DFT results

With GGA-PBEsol, we obtain for Ga2PtBa4 (space group P-3m1) an ω_log of 6.7 meV and a product λ⟨ω²⟩ of EPC constant and mean square phonon frequency of 14 meV².
With r²SCAN, we obtain for PdNaH3 (space group Pm-3m) an ω_log of 92.5 meV, a London magnetic penetration depth of the defect-free crystal from r2SCAN of 33 nm, a coherence length ξ of the defect-free superconductor calculated with the r2SCAN functional of 5052 nm and an electron–phonon coupling constant times mean square phonon energy in r2SCAN of 5104 meV².
Calculations on AlB2 (space group P6/mmm) with GGA-PBEsol yield an ω_log of 47.7 meV, a London magnetic penetration depth of the defect-free crystal of 26 nm, a ξ_clean of 969 nm, a Fermi-surface variation of the superconducting energy gap Δ of 106 % and a product λ⟨ω²⟩ of EPC constant and mean square phonon frequency of 1473 meV².
Calculations on CsCl-type AuLu with GGA-PBEsol yield an ω_log of 6.6 meV, a London magnetic penetration depth of the defect-free crystal of 40 nm, a ξ_clean of 2863 nm and a product λ⟨ω²⟩ of EPC constant and mean square phonon frequency of 29 meV².
With GGA-PBEsol, we obtain for CaN2 (space group I4/mmm) an ω_log of 26.3 meV, a London magnetic penetration depth of the defect-free crystal of 42 nm, a ξ_clean of 671 nm, a Fermi-surface variation of the superconducting energy gap Δ of 65 % and a product λ⟨ω²⟩ of EPC constant and mean square phonon frequency of 683 meV².
With GGA-PBEsol, we obtain for HgPtBa2 (space group Fm-3m) an ω_log of 5.5 meV, a London magnetic penetration depth of the defect-free crystal of 47 nm, a ξ_clean of 501 nm, a Fermi-surface variation of the superconducting energy gap Δ of 26 % and a product λ⟨ω²⟩ of EPC constant and mean square phonon frequency of 31 meV².
Calculations on Tc (space group P-3m1) with GGA-PBEsol yield an ω_log of 17.7 meV, a London magnetic penetration depth of the defect-free crystal of 37 nm, a ξ_clean of 20 nm, a Fermi-surface variation of the superconducting energy gap Δ of 34 % and a product λ⟨ω²⟩ of EPC constant and mean square phonon frequency of 411 meV².
With r²SCAN, we obtain for PtLiTe (space group F-43m) an ω_log of 9.5 meV, a London magnetic penetration depth of the defect-free crystal from r2SCAN of 44 nm, a coherence length ξ of the defect-free superconductor calculated with the r2SCAN functional of 294 nm, a relative width of the superconducting gap distribution on the Fermi surface (r2SCAN functional) of 24 % and an electron–phonon coupling constant times mean square phonon energy in r2SCAN of 153 meV².
With GGA-PBEsol, we obtain for AgPt2Ra2 (space group Immm) an ω_log of 6.7 meV and a product λ⟨ω²⟩ of EPC constant and mean square phonon frequency of 19 meV².
Calculations on La3Bi (space group Pm-3m) with GGA-PBEsol yield an ω_log of 7.7 meV, a London magnetic penetration depth of the defect-free crystal of 58 nm, a ξ_clean of 70 nm, a Fermi-surface variation of the superconducting energy gap Δ of 20 % and a product λ⟨ω²⟩ of EPC constant and mean square phonon frequency of 69 meV².
Calculations on LiRhGa2 (space group Fm-3m) with GGA-PBEsol yield an ω_log of 10.8 meV, a London magnetic penetration depth of the defect-free crystal of 35 nm, a ξ_clean of 195 nm, a Fermi-surface variation of the superconducting energy gap Δ of 48 %, a product λ⟨ω²⟩ of EPC constant and mean square phonon frequency of 170 meV² and a thermodynamic critical field μ₀H_c(T = 0 K) of 37 mT.
Calculations on CaRuSi (space group P4/nmm) with GGA-PBEsol yield an ω_log of 18.8 meV and a product λ⟨ω²⟩ of EPC constant and mean square phonon frequency of 124 meV².